Simulation summary

Within B3LYP-D4/C-PCM with no outer waters, [GeCl4]⁰(aq) (tetrahedral coordination, spin singlet) is found to have a r(Ge–Cl) of 2.143 angstrom.